First-principles data

According to r2SCAN+rVV10, La3AuN (Cmcm) has a principal EFG component Vzz at the Au site of 21.9 ×10²¹ V/m², a gold electric field gradient (EFG) asymmetry parameter of 0.36, a size of the Au NMR quadrupolar coupling CQ of 290 MHz and a maximum gold nuclear quadrupole resonance (NQR) frequency of 148 MHz.
According to DFT (r2SCAN), La3Ir2Ge3 (Cmcm) has a principal EFG component Vzz at the Ir site of 21.1 ×10²¹ V/m², an iridium electric field gradient (EFG) asymmetry parameter of 0.01, a size of the Ir NMR quadrupolar coupling CQ of 415 MHz and a maximum iridium nuclear quadrupole resonance (NQR) frequency of 208 MHz.
At the DFT (r2SCAN) level, SrRhIrB2 (I-4m2, #119) shows a principal EFG component Vzz at the Ir site of 32.3 ×10²¹ V/m², an iridium electric field gradient (EFG) asymmetry parameter of 0.00, a size of the Ir NMR quadrupolar coupling CQ of 637 MHz and a maximum iridium nuclear quadrupole resonance (NQR) frequency of 319 MHz.
At the DFT (r2SCAN) level, RuIrCu (P4/nmm) shows a principal EFG component Vzz at the Ir site of 7.05 ×10²¹ V/m² and an iridium electric field gradient (EFG) asymmetry parameter of 0.00.
At the DFT (r2SCAN) level, Ag4HgSi2S7 (Cc) shows a principal EFG component Vzz at the Hg site of 38.0 ×10²¹ V/m², a mercury electric field gradient (EFG) asymmetry parameter of 0.27, a size of the Hg NMR quadrupolar coupling CQ of 356 MHz and a maximum mercury nuclear quadrupole resonance (NQR) frequency of 180 MHz.
At the DFT (r2SCAN) level, Ni3Ir2 (R-3m, #166) shows a principal EFG component Vzz at the Ir site of 6.24 ×10²¹ V/m², an iridium electric field gradient (EFG) asymmetry parameter of 0.00, a size of the Ir NMR quadrupolar coupling CQ of 123 MHz and a maximum iridium nuclear quadrupole resonance (NQR) frequency of 61.6 MHz.
According to DFT (r2SCAN), CaPtIn6 (P4/mmm, #123) has a principal EFG component Vzz at the Pt site of -1.79 ×10²¹ V/m² and a platinum electric field gradient (EFG) asymmetry parameter of 0.00.
According to r2SCAN+rVV10, K2Hg2CdTe4 (C2/m, #12) has a principal EFG component Vzz at the Hg site of 16.4 ×10²¹ V/m² and a mercury electric field gradient (EFG) asymmetry parameter of 0.85.
At the DFT (r2SCAN) level, Ca8IrGa2 (C2/m, #12) shows a principal EFG component Vzz at the Ir site of 6.94 ×10²¹ V/m², an iridium electric field gradient (EFG) asymmetry parameter of 0.17, a size of the Ir NMR quadrupolar coupling CQ of 137 MHz and a maximum iridium nuclear quadrupole resonance (NQR) frequency of 68.8 MHz.
At the DFT (r2SCAN) level, Sc3IrZn8 (R3m, #160) shows a principal EFG component Vzz at the Ir site of 1.33 ×10²¹ V/m², an iridium electric field gradient (EFG) asymmetry parameter of 0.00, a size of the Ir NMR quadrupolar coupling CQ of 26.3 MHz and a maximum iridium nuclear quadrupole resonance (NQR) frequency of 13.2 MHz.
According to DFT (r2SCAN), ZrTaCo2Ir2Zn2 (P-4m2) has a principal EFG component Vzz at the Ir site of 2.33 ×10²¹ V/m², an iridium electric field gradient (EFG) asymmetry parameter of 0.64, a size of the Ir NMR quadrupolar coupling CQ of 46.0 MHz and a maximum iridium nuclear quadrupole resonance (NQR) frequency of 24.5 MHz.
According to DFT (r2SCAN), PtAlIrO6 (P-31c, #163) has a principal EFG component Vzz at the Ir site of 16.9 ×10²¹ V/m² and an iridium electric field gradient (EFG) asymmetry parameter of 0.00.
According to DFT (r2SCAN), Sr2CuAu2 (Immm, #71) has a principal EFG component Vzz at the Au site of 26.1 ×10²¹ V/m², a gold electric field gradient (EFG) asymmetry parameter of 0.15, a size of the Au NMR quadrupolar coupling CQ of 345 MHz and a maximum gold nuclear quadrupole resonance (NQR) frequency of 173 MHz.
At the DFT (r2SCAN) level, Fe6CoPt12 (R-3) shows a principal EFG component Vzz at the Fe site of -0.74 ×10²¹ V/m², an iron electric field gradient (EFG) asymmetry parameter of 0.83, a principal EFG component Vzz at the Co site of 0.47 ×10²¹ V/m², a cobalt electric field gradient (EFG) asymmetry parameter of 0.00, a size of the Co NMR quadrupolar coupling CQ of 4.80 MHz and a maximum cobalt nuclear quadrupole resonance (NQR) frequency of 1.03 MHz.
According to DFT (r2SCAN), La3BCCl3 (P-1, #2) has a principal EFG component Vzz at the B site of -1.66 ×10²¹ V/m², a boron electric field gradient (EFG) asymmetry parameter of 0.57, a size of the B NMR quadrupolar coupling CQ of 1.63 MHz, a maximum boron nuclear quadrupole resonance (NQR) frequency of 0.857 MHz, a principal EFG component Vzz at the C site of -1.37 ×10²¹ V/m² and a carbon electric field gradient (EFG) asymmetry parameter of 0.36.
According to DFT (r2SCAN), EuIrGa2 (Cmcm, #63) has a principal EFG component Vzz at the Ir site of 14.8 ×10²¹ V/m² and an iridium electric field gradient (EFG) asymmetry parameter of 0.14.
At the DFT (r2SCAN) level, Ti5Mn4Ir (P4/mmm, #123) shows a principal EFG component Vzz at the Ir site of -10.6 ×10²¹ V/m², an iridium electric field gradient (EFG) asymmetry parameter of 0.00, a size of the Ir NMR quadrupolar coupling CQ of 209 MHz and a maximum iridium nuclear quadrupole resonance (NQR) frequency of 105 MHz.
At the DFT (r2SCAN) level, Zr5Mn4Pt (P4/mmm, #123) shows a principal EFG component Vzz at the Pt site of -17.9 ×10²¹ V/m² and a platinum electric field gradient (EFG) asymmetry parameter of 0.00.
At the DFT (r2SCAN) level, Pd5Cu5Au2 (C2/m, #12) shows a principal EFG component Vzz at the Au site of -6.90 ×10²¹ V/m², a gold electric field gradient (EFG) asymmetry parameter of 0.91, a size of the Au NMR quadrupolar coupling CQ of 91.3 MHz and a maximum gold nuclear quadrupole resonance (NQR) frequency of 51.6 MHz.
According to r2SCAN+rVV10, Pd3AuTe8 (C2/m, #12) has a principal EFG component Vzz at the Au site of 8.91 ×10²¹ V/m², a gold electric field gradient (EFG) asymmetry parameter of 0.54, a size of the Au NMR quadrupolar coupling CQ of 118 MHz and a maximum gold nuclear quadrupole resonance (NQR) frequency of 61.7 MHz.
According to r2SCAN+rVV10, OsF7 (P-1, #2) has a principal EFG component Vzz at the Os site of 30.2 ×10²¹ V/m², an osmium electric field gradient (EFG) asymmetry parameter of 0.49, a size of the Os NMR quadrupolar coupling CQ of 628 MHz and a maximum osmium nuclear quadrupole resonance (NQR) frequency of 326 MHz.
According to r2SCAN+rVV10, K4AuHI2 (P2/m, #10) has a principal EFG component Vzz at the Au site of -4.21 ×10²¹ V/m², a gold electric field gradient (EFG) asymmetry parameter of 0.70, a size of the Au NMR quadrupolar coupling CQ of 55.7 MHz, a maximum gold nuclear quadrupole resonance (NQR) frequency of 30.0 MHz and a hydrogen electric field gradient (EFG) asymmetry parameter of 0.20.
According to DFT (r2SCAN), LaAu3F12 (R-3c, #167) has a principal EFG component Vzz at the Au site of -19.3 ×10²¹ V/m² and a gold electric field gradient (EFG) asymmetry parameter of 0.14.
According to DFT (r2SCAN), HfCu8Au3 (R3m, #160) has a principal EFG component Vzz at the Hf site of -4.29 ×10²¹ V/m², a size of the Hf NMR quadrupolar coupling CQ of 350 MHz and a maximum hafnium nuclear quadrupole resonance (NQR) frequency of 75.0 MHz.
At the DFT (r2SCAN) level, Pd6AuAl2 (Fmmm, #69) shows a principal EFG component Vzz at the Au site of -4.59 ×10²¹ V/m², a gold electric field gradient (EFG) asymmetry parameter of 0.37, a size of the Au NMR quadrupolar coupling CQ of 60.7 MHz and a maximum gold nuclear quadrupole resonance (NQR) frequency of 31.0 MHz.
According to DFT (r2SCAN), L12 LuPt3 (Pm-3m, #221) has a principal EFG component Vzz at the Pt site of -7.91 ×10²¹ V/m² and a platinum electric field gradient (EFG) asymmetry parameter of 0.00.
At the DFT (r2SCAN) level, Ba4Pt3 (I-43d, #220) shows a principal EFG component Vzz at the Pt site of -9.54 ×10²¹ V/m² and a platinum electric field gradient (EFG) asymmetry parameter of 0.00.
At the DFT (r2SCAN) level, Ti3Rh2Au3 (P-62m, #189) shows a principal EFG component Vzz at the Au site of 19.6 ×10²¹ V/m², a gold electric field gradient (EFG) asymmetry parameter of 0.41, a size of the Au NMR quadrupolar coupling CQ of 259 MHz and a maximum gold nuclear quadrupole resonance (NQR) frequency of 133 MHz.
According to r2SCAN+rVV10, RbTl2AuO2 (Pnnm) has a principal EFG component Vzz at the Au site of -48.6 ×10²¹ V/m², a gold electric field gradient (EFG) asymmetry parameter of 0.15, a size of the Au NMR quadrupolar coupling CQ of 643 MHz and a maximum gold nuclear quadrupole resonance (NQR) frequency of 323 MHz.
According to DFT (r2SCAN), ZrPtAu (Cmcm) has a principal EFG component Vzz at the Zr site of -0.15 ×10²¹ V/m², a zirconium electric field gradient (EFG) asymmetry parameter of 0.43, a size of the Zr NMR quadrupolar coupling CQ of 0.659 MHz, a maximum zirconium nuclear quadrupole resonance (NQR) frequency of 0.191 MHz, a principal EFG component Vzz at the Pt site of -17.8 ×10²¹ V/m² and a platinum electric field gradient (EFG) asymmetry parameter of 0.18.
At the DFT (r2SCAN) level, HgAlIO6 (P-31c, #163) shows a principal EFG component Vzz at the Hg site of -6.79 ×10²¹ V/m², a mercury electric field gradient (EFG) asymmetry parameter of 0.00, a size of the Hg NMR quadrupolar coupling CQ of 63.6 MHz and a maximum mercury nuclear quadrupole resonance (NQR) frequency of 31.8 MHz.
At the r2SCAN+rVV10 level, KHgPS4 (P21/m) shows a principal EFG component Vzz at the Hg site of -28.7 ×10²¹ V/m² and a mercury electric field gradient (EFG) asymmetry parameter of 0.68.